Simulation summary

Within r2SCAN+rVV10, GdNb2O6 (P-1) is found to have a total magnetic moment per atom of 0.0 μB/atom.

orthorhombic Ba$_{2}$GeS$_{4}$ (#62) was studied in DFT (r2SCAN), where its total magnetic moment per atom equals 0.0 μB/atom.